Simulation summary

## Bi₂SOTe (#119)
HSE results
remark: doubtful: it includes the strain energy of another functional's geometry
mixing enthalpy with respect to I4/mmm Bi₂O₂Te and I4/mmm Bi₂S₂Te: 201.1 meV per atom